According to HSE06 on r2SCAN+rVV10 geometries, polar orthorhombic (Pca21) Hf0.5Zr0.5O2 with Be on 3.12% of the cation sites and compensating vacancies on 1.56% of the O sites (stress-free, one quasi-random Zr16Hf15BeO63 cell, uniform polarization reversal with the polar and spacer layers swapping roles) (remark: another path to the same state is lower) has a calculated VBM–CBM gap (at the transition state) of 5.58 eV. According to r²SCAN, La-substituted wurtzite Al0.67Sc0.33N (16.7% cation-site substitution) ((0001) epitaxial film, -3% biaxial strain, alloy modeled by one Al24Sc16La8N48 SQS) (remark: the same calculation in HSE06 missed its lab check) has a calculated VBM–CBM gap (counting any defect levels) of 2.53 eV. At the HSE06 on r2SCAN+rVV10 geometries level, wurtzite Al0.67Sc0.33N with Ca on 4.17% of the cation sites and O on 4.17% of the anion sites (stress-free, one quasi-random Al30Sc16Ca2N46O2 cell, uniform polarization reversal through the layered hexagonal structure) shows a calculated VBM–CBM gap (at the transition state) of 2.85 eV. At the HSE06 level, wurtzite AlN co-doped with Ca (25% of cation sites) and Zr (25% of cation sites) (σ = 0, single SQS configuration, Al24Ca12Zr12N48) (remark: this method missed its lab check) shows a calculated VBM–CBM gap (counting any defect levels) of 2.60 eV. According to HSE06 on r2SCAN+rVV10 geometries, Ge-alloyed polar Pca2₁ Hf0.5Zr0.5O2 with Ge on 6.25% of cation sites ((001) epitaxial film, -1% biaxial strain, alloy modeled by one Hf15Zr15Ge2O64 SQS, polarization reversal of 32 formula units along the lowest path found without constraints) has a calculated VBM–CBM gap (at the transition state) of 5.69 eV. According to DD-PBE0 on r2SCAN+rVV10 geometries, perovskite CaTiO3 with 1 N and 1 F both substituting for O per 8 formula units (most stable arrangement identified, P1 cell fully relaxed at 0 GPa) (remark: not checked against measurements) has a calculated VBM–CBM gap of 3.60 eV. At the r²SCAN level, monoclinic (P21/c) ZrO2 with La on 6.25% of the cation sites and compensating vacancies on 1.56% of the O sites (clamped to the polar phase's (001) plane at -3% biaxial strain, in its own lowest orientation, one quasi-random Zr30La2O63 cell) (remark: not checked against measurements) shows a calculated VBM–CBM gap (counting any defect levels) of 4.04 eV. According to HSE06 on r2SCAN+rVV10 geometries, lanthanum–germanium co-doped tetragonal ZrO2 (P42/nmc), on 12.5% and 6.25% of cation sites respectively, with 3.12% of O sites vacant as compensation (σ = 0, single SQS configuration, Zr26La4Ge2O62) (remark: not checked against measurements; the tetragonal cell is distorted, and is tetragonal only on average) has a calculated VBM–CBM gap (counting any defect levels) of 5.37 eV. At the r2SCAN+rVV10 level, layered hexagonal (held flat) AlN with Mg on 25% of the cation sites and Ta on 12.5% of the cation sites (clamped to the wurtzite phase's (0001) plane at -1% biaxial strain, one quasi-random Al30Mg12Ta6N48 cell) (remark: the same calculation in HSE06 missed its lab check) shows a calculated VBM–CBM gap (counting any defect levels) of 0.93 eV. According to r2SCAN+rVV10, the 180° domain wall on the (21-30) plane in wurtzite AlN (IDB*, kink density 1 per 2.5 cells, wall displacement via kink migration, εxx = εyy = +1% with z along the polar axis) (remark: not checked against measurements; small changes of the gap are unreliable) has a calculated VBM–CBM gap (of a single domain, on the supercell's k-mesh) of 4.68 eV, a calculated VBM–CBM gap (with the walls, on the supercell's k-mesh) of 4.56 eV, a valence band maximum relative to that of a single domain of 0.09 eV and a CBM shift with respect to the single domain of -0.03 eV. According to HSE06 on r2SCAN+rVV10 geometries, P21/c-HfO2 (+3% biaxial strain relative to the polar phase's (111) plane, lowest-energy orientation for this phase) (remark: not checked against measurements) has a calculated VBM–CBM gap of 5.90 eV. At the HSE06 on r2SCAN+rVV10 geometries level, the anatase modification of TiO2 (epitaxial (100) film, 0% in-plane biaxial strain, I41/amd symmetry) (remark: not checked against measurements) shows a calculated VBM–CBM gap of 3.69 eV. At the DD-PBE0 on r2SCAN+rVV10 geometries level, CaTiO3 crystallized in a perovskite lattice ((001)-oriented film under -2% biaxial strain, space group Pm) (remark: not checked against measurements) shows a calculated VBM–CBM gap of 4.13 eV. At the HSE06 on r2SCAN+rVV10 geometries level, magnesium and vanadium co-doped AlN, hexagonal BN-like polymorph with planarity enforced, 4.17% and 2.08% of cation sites respectively (σ = 0, single SQS configuration, Al45Mg2VN48) (remark: this method missed its lab check) shows a calculated VBM–CBM gap (counting any defect levels) of 1.64 eV. At the rev-vdW-DF2 with spin-orbit coupling level, an antiparallel bilayer of PtSe2 on SnS2 in AbC AcB stacking (sites lettered from the bottom, anions in capitals, strained to a common lattice) (remark: not checked against measurements) shows a calculated VBM–CBM gap of 0.30 eV. According to HSE06, wurtzite ZnO co-doped with Li (25% of cation sites) and In (25% of cation sites) (σ = 0, single SQS configuration, Zn24Li12In12O48) (remark: this method missed its lab check) has a calculated VBM–CBM gap (counting any defect levels) of 2.07 eV. At the HSE06 level, polar orthorhombic (Pca21) ZrO2 with Ge on 3.12% of the cation sites and Ti on 3.12% of the cation sites (stress-free, one quasi-random Zr30GeTiO64 cell) (remark: not checked against measurements) shows a calculated VBM–CBM gap (counting any defect levels) of 4.84 eV. At the r2SCAN+rVV10 level, antipolar orthorhombic Hf0.5Zr0.5O2 (Pbca) with 6.25% of the cations replaced by Ga and 3.12% of the anions by F (σ = 0, single SQS configuration, Hf15Zr15Ga2O62F2) (remark: not checked against measurements) shows a calculated VBM–CBM gap (counting any defect levels) of 4.29 eV. According to r2SCAN+rVV10, the 180° domain wall on the (10-10) plane in wurtzite ZnO (zigzag 180° wall with IDB* atomic structure, +3% biaxial strain ⊥ Ps) (remark: not checked against measurements; small changes of the gap are unreliable) has a calculated VBM–CBM gap (of a single domain, on the supercell's k-mesh) of 1.24 eV, a calculated VBM–CBM gap (with the walls, on the supercell's k-mesh) of 1.23 eV, a valence band maximum relative to that of a single domain of 0.02 eV and a CBM shift with respect to the single domain of 0.01 eV. According to r2SCAN+rVV10, a rutile (001) TiO2/ZrO2 SL (3 and 3 cation planes in turn, stress-free, space group Amm2) (remark: not checked against measurements) has a calculated VBM–CBM gap of 2.68 eV. According to HSE06 on r2SCAN+rVV10 geometries, polar orthorhombic (Pca21) ZrO2 with Ba on 3.12% of the cation sites and compensating vacancies on 1.56% of the O sites ((001) film at +2% biaxial strain, one quasi-random Zr31BaO63 cell, uniform polarization reversal with the polar and spacer layers swapping roles) has a calculated VBM–CBM gap (at the transition state) of 5.15 eV. According to DD-PBE0 on r2SCAN+rVV10 geometries, SrTiO3 crystallized in a perovskite lattice (epitaxial (111) film, -3% in-plane biaxial strain, C2/m symmetry) (remark: not checked against measurements) has a calculated VBM–CBM gap of 3.38 eV. According to HSE06 on r2SCAN+rVV10 geometries, Al-doped rutile TiO2 with 1 Al replacing Ti and 1 interstitial H per 8 formula units (most stable configuration found, (110)-oriented film, 0% in-plane biaxial strain, P1 symmetry) (remark: not checked against measurements) has a calculated VBM–CBM gap of 3.72 eV. According to HSE06, polar o-ZrO2 co-doped with cation-site Y (6.25%) and anion-site F (3.12%) (σ = 0, single SQS configuration, Zr30Y2O62F2) (remark: not checked against measurements) has a calculated VBM–CBM gap (counting any defect levels) of 5.59 eV. According to PBEsol, wurtzite GaN with Zn on 6.25% of the cation sites and W on 2.08% of the cation sites (stress-free, one quasi-random Ga44Zn3WN48 cell) (remark: the same calculation in HSE06 missed its lab check) has a calculated VBM–CBM gap (counting any defect levels) of 1.34 eV. At the HSE06 on r2SCAN+rVV10 geometries level, tetragonal (P42/nmc) ZrO2 with Ga on 6.25% of the cation sites and compensating vacancies on 1.56% of the O sites (clamped to the polar phase's (001) plane at -3% biaxial strain, in its own lowest orientation, one quasi-random Zr30Ga2O63 cell) (remark: not checked against measurements) shows a calculated VBM–CBM gap (counting any defect levels) of 5.40 eV. According to HSE06 on r2SCAN+rVV10 geometries, monoclinic HfO2 in P21/c symmetry with an Zr fraction of 50% on the cation sites, dopants occupying neighbouring cation planes in turn, the planes normal to c of the polar phase (Hf16Zr16O64 supercell, zero stress) has a calculated VBM–CBM gap (counting any defect levels) of 5.38 eV. At the HSE06 on r2SCAN+rVV10 geometries level, rutile TiO2 with 1 Mg for Ti and 1 O vacancy in 8 formula units (lowest arrangement found, (101) film clamped to the lattice of SnO2, space group P1) (remark: not checked against measurements; for one orientation of the dopants) shows a calculated VBM–CBM gap of 3.84 eV. According to r²SCAN, AlN, layered hexagonal, buckling suppressed by constraint, Sc dopant on 41.7% of cation sites (epitaxial constraint: wurtzite-phase (0001), biaxial strain +1%, single quasirandom configuration, Al28Sc20N48) (remark: the same calculation in HSE06 missed its lab check) has a calculated VBM–CBM gap (counting any defect levels) of 1.57 eV. At the HSE06 level, wurtzite AlN co-doped with Be (4.17% of cation sites) and Si (4.17% of cation sites) (σ = 0, single SQS configuration, Al44Be2Si2N48) (remark: this method missed its lab check) shows a calculated VBM–CBM gap (counting any defect levels) of 5.52 eV. According to r2SCAN+rVV10, Y-substituted wurtzite AlN (8.33% cation-site substitution) ((0001) epitaxial film, -3% biaxial strain, alloy modeled by one Al44Y4N48 SQS) (remark: the same calculation in HSE06 missed its lab check) has a calculated VBM–CBM gap (counting any defect levels) of 4.37 eV. According to r²SCAN, La,Ga-codoped m-ZrO2 (P21/c), 6.25% La and 6.25% Ga per cation site, compensating V_O on 3.12% of O sites (σ = 0, single SQS configuration, Zr28La2Ga2O62) (remark: not checked against measurements) has a calculated VBM–CBM gap (counting any defect levels) of 4.24 eV.